Computed values

The (210) surface of B1 sodium bromide (half a layer of NaBr termination above NaBr) was studied in r²SCAN+rVV10, where its occupied surface-state energy relative to the VBM equals 0.13 eV and its half the trace of the surface stress tensor (tensile positive) equals 0.2 N/m.
Within r2SCAN, the (12$\bar{1}$) surface of palladium(II) disulfate (space group P2$_1$/c, monoclinic) (half a layer of O termination above 2 O, half a layer of O and SO$_2$) is found to have an occupied surface-state energy relative to the VBM of 0.30 eV, a lowest empty surface level below the bottom of the conduction band of 0.86 eV and a half the trace of the surface stress tensor (tensile positive) of 1.2 N/m.
The (31$\bar{1}$) surface of Ca2 Hf1 N4 Sn1 (space group P2/m, monoclinic) (N (out of Ca2 Hf1 N4 Sn1) termination above Ca2HfSnN3 (out of Ca2 Hf1 N4 Sn1) and Ca2 Hf1 N4 Sn1) was studied in r2SCAN, where its occupied surface-state energy relative to the VBM equals 0.93 eV, its lowest empty surface level below the bottom of the conduction band equals 0.19 eV and its half the trace of the surface stress tensor (tensile positive) equals -1.2 N/m.
Within r2SCAN, the (010) surface of orthorhombic MgSiN2 (space group Pna21) (ending in N over MgSi) is found to have an occupied surface-state energy relative to the VBM of 0.19 eV, a lowest empty surface level below the bottom of the conduction band of 0.97 eV and a half the trace of the surface stress tensor (tensile positive) of -0.4 N/m.
Within r²SCAN+U, the (010) surface of La3 Mo1 O7 (space group P2$_1$2$_1$2$_1$, orthorhombic) (O termination above O (out of 3 O), half a layer of La$_2$Mo$_2$, 2 O (out of 3 O), La$_4$O$_6$, O, 3 O and La$_2$Mo$_2$) is found to have an occupied surface-state energy relative to the VBM of 0.11 eV and a half the trace of the surface stress tensor (tensile positive) of 0.9 N/m.
Within r2SCAN, the (001) surface of B4 Bi2 O10 Sr1 (space group P$\bar{1}$, triclinic) (O termination above O and BiO) is found to have an occupied surface-state energy relative to the VBM of 0.19 eV, a lowest empty surface level below the bottom of the conduction band of 0.32 eV and a half the trace of the surface stress tensor (tensile positive) of 0.9 N/m.
The (110) surface of Ba3 I2 S4 (space group C2/c, monoclinic) (I termination above S) was studied in r²SCAN+rVV10, where its occupied surface-state energy relative to the VBM equals 0.62 eV, its lowest empty surface level below the bottom of the conduction band equals 0.27 eV and its half the trace of the surface stress tensor (tensile positive) equals 0.3 N/m.
Within r2SCAN, the (110) surface of calcium pyroniobate (space group Cmc2$_1$, orthorhombic) (CaO termination above O) is found to have an occupied surface-state energy relative to the VBM of 0.15 eV and a half the trace of the surface stress tensor (tensile positive) of 0.2 N/m.
Within r2SCAN, the (010) surface of Pr2SiO4(CN2) (space group P-1) (ending in N over O) (remark: 4f levels left out) is found to have an occupied surface-state energy relative to the VBM of 0.16 eV and a half the trace of the surface stress tensor (tensile positive) of 2.0 N/m.
The (110) surface of Bi1 Ga1 O6 Sr2 (space group I4/m, tetragonal) (half a layer of Sr$_2$O$_2$ termination above O) was studied in r2SCAN, where its occupied surface-state energy relative to the VBM equals 0.37 eV and its half the trace of the surface stress tensor (tensile positive) equals 1.5 N/m.
Within r2SCAN, the (100) surface of Al4 Ba1 S7 (space group Pmn2$_1$, orthorhombic) (half a layer of BaS termination above AlS$_2$) is found to have an occupied surface-state energy relative to the VBM of 0.53 eV, a lowest empty surface level below the bottom of the conduction band of 0.26 eV and a half the trace of the surface stress tensor (tensile positive) of -0.3 N/m.
The (101) surface of Ba1 Mn1 O4 Rb1 (space group Pnma, orthorhombic) (2 O termination above Rb) was studied in r²SCAN+U, where its occupied surface-state energy relative to the VBM equals 0.60 eV, its lowest empty surface level below the bottom of the conduction band equals 0.29 eV and its half the trace of the surface stress tensor (tensile positive) equals 0.4 N/m.
The (100) surface of cesium tetrathiotungstate (space group Pnma, orthorhombic) (CsS termination above CsS$_2$) was studied in r²SCAN+rVV10, where its occupied surface-state energy relative to the VBM equals 0.12 eV and its half the trace of the surface stress tensor (tensile positive) equals 0.2 N/m.
The (210) surface of NaCl-type sodium hydride (NaH termination above NaH) was studied in r2SCAN, where its occupied surface-state energy relative to the VBM equals 0.11 eV and its half the trace of the surface stress tensor (tensile positive) equals 0.2 N/m.
Within r2SCAN, the (001) surface of Cs4 F10 Zn3 (space group Cmce, orthorhombic) (half a layer of F termination above Zn) is found to have an occupied surface-state energy relative to the VBM of 0.21 eV and a half the trace of the surface stress tensor (tensile positive) of 0.0 N/m.
Within r2SCAN, the (010) surface of Rh2O3(II)-type indium(III) oxide (O termination above 2 O) is found to have an occupied surface-state energy relative to the VBM of 0.98 eV and a half the trace of the surface stress tensor (tensile positive) of 1.6 N/m.